gaseous Te(CF3)2, name: bis(trifluoromethyl)tellurium; CCSD(T)//ωB97X-D3(BJ) (remark: not checked against measurements); first vertical ionization energy: 9.71 eV; adiabatic ionization energy: 9.42 eV; vertical electron affinity (VEA): 0.33 eV; electron affinity E(optimized neutral) − E(optimized anion): 1.23 eV; anion VDE: 2.98 eV
gaseous GaF3(py), name: trifluoro(pyridine)gallium; G0W0@ωB97X-D3(BJ)//ωB97X-D3(BJ) (remark: not checked against measurements); ionization energy of occupied level 2, counted from the highest, degenerate levels grouped: 12.1 eV; ionization energy of occupied level 3, counted from the highest, degenerate levels grouped: 12.7 eV; ionization energy of occupied level 4, counted from the highest, degenerate levels grouped: 13.4 eV; ionization energy of occupied level 5, counted from the highest, degenerate levels grouped: 13.6 eV; ionization energy of occupied level 6, counted from the highest, degenerate levels grouped: 14.0 eV; ionization energy of occupied level 7, counted from the highest, degenerate levels grouped: 14.5 eV
unpassivated clean InSb(110) surface, reaction H2O(g) → OH* + H* (dissociative adsorption; OH goes to the In atom and H to the Sb atom) at two bonded surface atoms (bare In and bare Sb), lateral cell area of 1.80 nm²; HSE06-D3(BJ)//r2SCAN+rVV10 (remark: not checked against measurements); precursor-state adsorption energy before reaction (negative = bound): -0.70 eV; reaction energy relative to the separated reactants: 0.51 eV
Zn_4 on clean RuO2(110), lowest-lying isomer found, unreacted with the support; RPBE (remark: the same calculation in r2SCAN+rVV10 missed its lab check; the slab's magnetism may be an artefact); −E_form per atom of the adsorbed cluster, relative to isolated adatoms (positive = stable): 0.34 eV; energy to remove one atom from the cluster as an isolated adatom: 0.27 eV; E_f/atom, referenced to the bulk metal: -0.10 eV; E_bind per atom, free-atom reference (positive = stable): 0.84 eV; dissociation energy into adsorbed 2-atom and 2-atom clusters: -0.71 eV
antipolar o-Hf0.5Zr0.5O2 (001) film (Pbca, freestanding, 6 cation layers thick), indexed with a = 10.0 Å, b = 5.2 Å, c = 5.1 Å, Hf and Zr on alternating planes, each surface with 2 NH in place of O per 53 Å²; r2SCAN+rVV10 (remark: not checked against measurements; sensitive to the arrangement of H; the k-mesh can miss a band edge); average bulk-based EA of the two surfaces: 2.59 eV
amorphous mixed oxide of indium, gallium and zinc in the atomic proportions 3:2:1, O atom (bonded to 1 In and 2 Zn; 3.81 Å from the defect) at interstitial H (charge -1; as a hydroxyl; nearest metals Ga at 2.4 Å, Ga at 2.5 Å, Zn at 2.5 Å, In at 2.7 Å and In at 2.7 Å); LAK on r2SCAN geometries (remark: such values missed their lab check; a learned potential made the glass; it may ionize in a larger cell; metals trap two of the electrons, and in HSE06 such forms are almost never as stable as charge +1); C_Q (e²qQ/h) of ¹⁷O: 4.28 MHz
gaseous TeH(OMe), name: hydrido(methoxo)tellurium; binary-encounter-Bethe (BEB) theory on Hartree-Fock orbitals with an ωB97M-V threshold (remark: this method missed its lab check); peak electron-impact total ionization cross section (TICS): 9.45 Å²
Na_Zr substitutional defect in amorphous Zr41Si11N48, averaged over sites; DFT-r2SCAN (remark: a learned potential made the glass); QTAIM charge of Na: 0.82 e; Bader volume of Na: 7.7 Å³; m_Na: 0 μ_B; shortest Na–X distance (X = any atom): 2.32 Å
film of HfO2 on SiO2-covered Si(110), Hf atom (bonded to 5 O at 1.97 to 2.16 Å; 2.1 Å from the defect's centre; 3.2 Å into the amorphous HfO2 from the SiO2/HfO2 interface nearest the channel's upper face) at an O vacancy (charge 0; 2.9 Å into the amorphous HfO2 from the SiO2/HfO2 interface nearest the channel's upper face) in a stack; r2SCAN ΔSCF on HSE06 geometries (remark: atoms' shifts narrowly missed their lab check; one small model of the interface; a final state kept from drawing electrons into an empty level; the frozen core made Hf's shifts 21% too large in test molecules); ΔBE(Hf 4f) vs. the interior mean of defect-free amorphous HfO2: -0.57 eV
CH4 adsorbed on bare WC(0001), ending in W, coverage 1.14 per nm², intact; vdW-DF2 (remark: the same calculation in r2SCAN+rVV10 missed its lab check); E_ads (negative for stable adsorption): -0.12 eV
unfunctionalized NiAl(110), ordered monolayer of the carboxylic acid C5H10O2 (R-COOH → RCOO* + ½ H2, R = butyl), 4.33 molecules per square nanometre, with 1 in the computational cell; optB88-vdW on rev-vdW-DF2 geometries (remark: not checked against measurements); per-molecule reaction energy ΔE_r (from the uncoated surface and gaseous reactant, ΔE_r < 0 favorable): -2.07 eV
ligand redistribution Ir(CH2CHCH2)(CO)3(g) + Zn(C2H5)2(g) → Ir(C2H5)(CO)3(g) + Zn(CH2CHCH2)(C2H5)(g); CCSD(T)//ωB97X-D3(BJ) (remark: not checked against measurements); H(products) − H(reactants) at 298 K: 53.9 kJ/mol
Hf2Si2O5N2 (amorphous), reaction Hf-N + H2 → Hf-H + H-N of one molecule with one Hf-N bond, scissile bond 2.01 Å, one site picked for a low-lying TS, Hf reaction center bound to 3 O and 2 N, departing N bound to 4 Hf at 96°, 103° and 151° from the scissile bond; rev-vdW-DF2 on r2SCAN+rVV10 geometries (remark: the same calculation in r2SCAN+rVV10 missed its lab check on reaction energies; a learned potential made the glass; other bonds change too; the search is unsure in glasses with a metal; the attacked bond doesn't fully break); ΔE_r with respect to the isolated gas molecule and the empty glass host (exothermic if < 0): -0.12 eV
V_In near the interface of coherently strained In0.5Ga0.5As on InP(001), 2.2 Å into the In0.5Ga0.5As from interface 1, at a site bonded to 4 As, Fermi level at the VBM of In0.5Ga0.5As, against tetragonal In; DFT-HSE06 (remark: one site in one model; a hybrid's energy for a metal is a doubtful reference; not checked against measurements); E_f (q = -2): 4.28 eV
monoclinic ZrO2, chlorine–carbon defect pair (Cl(O)–C(O)), charge -2, spin 1/2, on the O site with 4 Zr at a mean 2.21 Å and the O site with 3 Zr at a mean 2.09 Å, about C1 symmetry, nucleus: Zr with 7 O at 2.06 to 2.28 Å, 3.11 Å from the atom with the most spin; r2SCAN on HSE06 geometries (remark: not checked against measurements; the sign means little, as η is near 1); ⁹¹Zr nuclear quadrupole coupling constant (NQCC): 7.06 MHz
4H-SiC (P63mc), vacancy–sulfur defect pair (V(C)–S(C)), 4H polytype, charge +1, spin 1/2, on the hexagonal site of C and the quasi-cubic site of C, about Cs symmetry, nucleus: Si with 4 C at 1.88 to 1.91 Å, 3.1 Å from the atom with the most spin, mean of 2 alike; PBEsol on HSE06 geometries; N↑ − N↓ in the atom's Voronoi cell: 0.007 electrons
amorphous In-Ga-O with In:Ga = 2:1, In atom (bonded to 6 O; 3.84 Å from the defect) at interstitial H (charge -1; as a hydroxyl; nearest metals In at 2.6 Å, In at 2.8 Å, In at 2.8 Å, In at 2.8 Å and Ga at 2.8 Å); DFT-r2SCAN (remark: not checked against measurements; a learned potential made the glass; metals trap two of the electrons, and in HSE06 such forms are almost never as stable as charge +1; includes a lasting rearrangement of the glass; without the cell's charged background, about 0.2 eV higher per unit of positive charge; with the core hole its sign may differ); In 1s XPS binding energy shift (initial-state approximation) referenced to the mean of all In sites in the defect-free film: -0.25 eV; change in the atom's initial-state In 1s binding energy on introducing the defect: -0.20 eV
out-diffusion of oxygen at the (111) face of platinum, O adlayer at 4.2 at./nm² (2 at./cell), only the most weakly held atom starting below the surface, from its energetically preferred site within a depth of 2.15 Å to its preferred surface site; BEEF-vdW + harmonic transition-state theory on rescaled rev-vdW-DF2 geometries and vibrations (remark: not checked against measurements); decadic logarithm of the 200 °C rate coefficient in s⁻¹: 11.9; decadic logarithm of the 300 °C rate coefficient in s⁻¹: 12.1; decadic logarithm of the 400 °C rate coefficient in s⁻¹: 12.2
initially bare α-quartz SiO2(0001), closed by siloxane bridges, after replacing 1.4 O per nm² by S, 1.44 nm² cell; r2SCAN+rVV10 (remark: from a provisional projection); pre-modification mean ICOHP of the back bonds to O that survive, at surface Si that becomes bonded to 1 added S: -9.06 eV; final-state average ICOHP of the unbroken back bonds to O of surface Si atoms having 1 added S neighbours: -8.75 eV
the reaction Ru(cymene)(chd)* + O* → Ru(cyclo[CH2CHCHCHCHCH])(cymene)* + OH* on Ru(0001) precovered with 7.5 O per nm², 1.59 nm² cell, chd: 1,3-cyclohexadiene, cymene: p-cymene; r2SCAN+rVV10//rev-vdW-DF2 (remark: the same calculation in rev-vdW-DF2 missed its lab check on clean surfaces' barriers; includes a transfer of charge that depends on the cell, and is probably overstated); activation energy relative to the separately adsorbed reactants: 0.56 eV
amorphous mixed oxide of indium, gallium and zinc in the atomic proportions 10:1:1, O atom (bonded to 2 In and 1 Ga; 3.05 Å from the defect) at an O vacancy (charge 0; the missing O was bonded to 2 Ga and 1 Zn; nearest metals Ga at 1.5 Å, Ga at 1.7 Å, Zn at 2.1 Å, Ga at 3.2 Å and In at 3.5 Å); DFT-r2SCAN (remark: not checked against measurements; a learned potential made the glass; it may ionize in a larger cell; with the core hole its sign may differ); O 1s XPS binding energy shift (initial-state approximation) referenced to the mean of all O sites in the defect-free film: 0.30 eV; change in the atom's initial-state O 1s binding energy on introducing the defect: -0.07 eV
cubic diamond (C), molybdenum substitutional, charge -1, spin 1/2, about D2d symmetry, nucleus: C with 4 C at 1.50 to 1.56 Å, 2.59 Å from the atom with the most spin, mean of 8 alike; r2SCAN on HSE06 geometries (remark: in a test radical the isotropic part was over 25% off the all-electron value); carbon-13 contact hyperfine coupling: 9.56 MHz; ¹³C anisotropic hyperfine parameter b (A∥ = a + 2b): 1.34 MHz
IrO2 (P42/mnm), B trapped at a vacancy of Ir, B next to 3 O; RPBE on rescaled r2SCAN geometries (remark: not checked against measurements); vacancy trapping energy of interstitial boron neglecting zero-point energy (positive when trapping is favorable): 3.99 eV; B–vacancy binding energy (relative to interstitial B, positive for attraction, with r2SCAN ZPE correction): 3.99 eV
β-Ga2O3 (C2/m), sodium substitutional on gallium, at the Ga site with 6 O neighbors (average distance 2.00 Å), spin moment 2 μB in the +2 charge state and 1 μB in the +1 charge state; HISS (remark: such values missed their lab check); lattice relaxation energy in charge state +2, starting from the relaxed structure of charge state +1: 1.24 eV; electron–phonon coupling strength (Huang–Rhys factor) in charge state +2, from the geometry of charge state +1: 31; effective harmonic phonon energy of the q = +2 potential energy curve in the +2/+1 configuration coordinate diagram: 35 meV; lattice relaxation energy in charge state +1, starting from the relaxed structure of charge state +2: 1.39 eV; electron–phonon coupling strength (Huang–Rhys factor) in charge state +1, from the geometry of charge state +2: 31; effective harmonic phonon energy of the q = +1 potential energy curve in the +2/+1 configuration coordinate diagram: 40 meV